DFT results

| Crystal | Space group | System | Functional | Remark | Result |
|---|---|---|---|---|---|
| monoclinic ZrO2 | P21/c | Hf on Zr's site next to Mg on Zr's site, charge -1, spin 1/2, about C1 symmetry, nucleus: Hf with 7 O at 2.05 to 2.23 Å, part of the defect, 2.23 Å from the atom with the most spin | r²SCAN on HSE06 geometries | this charge is never the stable one | net spin on the atom (in its Voronoi cell) -0.013 electrons |
| monoclinic HfO2 | - | copper at an interstitial site paired with a substitutional yttrium impurity at the hafnium site, charge +1, spin 1/2, about C1 symmetry, nucleus: Cu with 4 O at 1.90 to 1.92 Å and 2 Hf at 2.55 Å, part of the defect and with the most spin | hybrid DFT (HSE06) | - | net spin on the atom (in its Voronoi cell) 0.635 electrons; net s spin on the atom (in its PAW sphere) -0.001 electrons; net p spin on the atom (in its PAW sphere) -0.006 electrons; net d spin on the atom (in its PAW sphere) 0.657 electrons |
| diamond cubic Si | Fd-3m, cubic | substitutional selenium paired with substitutional sulfur, charge +1, spin 1/2, about C3v symmetry, nucleus: Si with 4 Si at 2.35 to 2.36 Å, 4.62 Å from the atom with the most spin, mean of 3 alike | PBEsol on HSE06 geometries | probably depends on the cell's size; sensitive to the k-mesh | net spin on the atom (in its Voronoi cell) 0.006 electrons |
| 4H-SiC | P63mc | P on Si's site next to Sc on Si's site, 4H polytype, charge +1, spin 1/2, on the quasi-cubic site of Si and the quasi-cubic site of Si, about C1 symmetry, nucleus: C with 4 Si at 1.88 to 1.90 Å, 2.8 Å from the atom with the most spin | r²SCAN on HSE06 geometries | - | net spin on the atom (in its Voronoi cell) 0.074 electrons |
| zircon-type HfSiO4 | - | substitutional tin impurity at the hafnium site, charge +1, spin 1/2, about C1 symmetry, nucleus: Si with 4 O at 1.61 to 1.66 Å, 2.94 Å from the atom with the most spin | DD-PBE0 on HSE06 geometries | - | net spin on the atom (in its Voronoi cell) -0.004 electrons |
| zinc-blende InP | - | phosphorus vacancy paired with a substitutional magnesium impurity at the indium site, charge +1, spin 1/2, about C3v symmetry, nucleus: In with 4 P at 2.55 to 2.59 Å, 4.03 Å from the atom with the most spin, mean of 3 alike | DD-PBE0 on HSE06 geometries | this charge is never the stable one | net spin on the atom (in its Voronoi cell) 0.006 electrons |
| wurtzite GaN | P63mc | Fe on Ga's site next to interstitial Li, charge 0, spin 2, about Cs symmetry, nucleus: Fe with 4 N at 1.97 to 2.15 Å and 1 Li at 2.33 Å, part of the defect and with the most spin | r²SCAN on HSE06 geometries | - | net spin on the atom (in its Voronoi cell) 3.523 electrons |
| quartz (SiO2) | P3221, trigonal | substitutional magnesium impurity at the silicon site paired with a substitutional magnesium impurity at the silicon site, charge -1, spin 1/2, about C1 symmetry, nucleus: Si with 4 O at 1.56 to 1.64 Å, 3.88 Å from the atom with the most spin | r²SCAN on HSE06 geometries | - | net spin on the atom (in its Voronoi cell) 0.003 electrons |
| ordered Hf0.5Zr0.5O2 | Pc, monoclinic | substitutional tungsten impurity at the hafnium site paired with a substitutional aluminum impurity at the hafnium site, polar orthorhombic phase, Hf and Zr in alternate (001) planes, charge 0, spin 1/2, about C1 symmetry, nucleus: Al with 6 O at 1.89 to 2.13 Å, part of the defect, 3.76 Å from the atom with the most spin | DD-PBE0 on HSE06 geometries | - | net spin on the atom (in its Voronoi cell) 0.000 electrons |
| Ge-I | - | iron at an interstitial site, at the measured lattice, charge +1, spin 3/2, about C3v symmetry, nucleus: Ge with 4 Ge at 2.43 to 2.44 Å, 4.99 Å from the atom with the most spin | r²SCAN on HSE06 geometries | - | net spin on the atom (in its Voronoi cell) 0.022 electrons |
| A-La2O3 | - | substitutional nitrogen impurity at the oxygen site paired with a substitutional nitrogen impurity at the oxygen site, charge +1, spin 1/2, on the O site with 6 La at a mean 2.73 Å and the O site with 4 La at a mean 2.39 Å, about Cs symmetry, nucleus: La with 2 N at 2.34 to 2.70 Å and 5 O at 2.35 to 3.01 Å, 2.7 Å from the atom with the most spin, mean of 2 alike | PBEsol on HSE06 geometries | this charge is never the stable one | net spin on the atom (in its Voronoi cell) 0.013 electrons |
| beta-Si3N4 | P63/m | Rh on Si's site, charge 0, spin 1/2, about Cs symmetry, nucleus: Si with 4 N at 1.71 to 1.72 Å, 3.11 Å from the atom with the most spin | PBEsol on HSE06 geometries | - | net spin on the atom (in its Voronoi cell) 0.007 electrons |
| sinoite (Si2N2O) | - | substitutional carbon impurity at the nitrogen site paired with a substitutional carbon impurity at the nitrogen site, charge -1, spin 1/2, about C1 symmetry, nucleus: Si with 1 O at 1.64 Å, 2 N at 1.74 to 1.75 Å and 1 C at 1.76 Å, 4.47 Å from the atom with the most spin | hybrid DFT (HSE06) | - | net spin on the atom (in its Voronoi cell) 0.017 electrons; net s spin on the atom (in its PAW sphere) 0.002 electrons; net p spin on the atom (in its PAW sphere) 0.005 electrons; net d spin on the atom (in its PAW sphere) 0.005 electrons |
| alpha-Al2O3 | R-3c, rhombohedral | cobalt at an interstitial site, charge +2, spin 3/2, about Ci symmetry, nucleus: Co with 6 O at 1.98 to 1.99 Å and 2 Al at 2.25 Å, part of the defect and with the most spin | PBEsol on HSE06 geometries | - | net spin on the atom (in its Voronoi cell) 2.422 electrons |
| quartz-type GeO2 | - | substitutional yttrium impurity at the germanium site paired with a substitutional yttrium impurity at the germanium site, charge -1, spin 1/2, about C1 symmetry, nucleus: Y with 7 O at 2.09 to 3.01 Å, part of the defect, 4.74 Å from the atom with the most spin | PBEsol on HSE06 geometries | this charge is never the stable one | net spin on the atom (in its Voronoi cell) 0.003 electrons |
| zinc-blende Si0.5Ge0.5 | - | substitutional manganese impurity at the silicon site, an ordered alloy, charge 0, spin 3/2, about C3v symmetry, nucleus: Si with 4 Ge at 2.40 Å, 7.84 Å from the atom with the most spin, mean of 6 alike | DD-PBE0 on HSE06 geometries | may be spin-contaminated; sensitive to the k-mesh | net spin on the atom (in its Voronoi cell) -0.011 electrons |